First-principles data

According to MACE-MPA-0 (machine-learned potential), YScAl$_{4}$N$_{6}$ (Pm) (uniaxial strain ε = -1.2% along [001]) has a volume of 10.5 Å³ per atom.

At the PBEsol level, KSrAs (P4/nmm) shows a volume of 37.2 Å³ per atom.

At the PBEsol level, Rb2PdH6 (Fm-3m) (+1% biaxial strain in the (001) plane) shows a volume of 17.0 Å³ per atom.

According to r²SCAN, CdAsP (C2) has a volume of 21.5 Å³ per atom.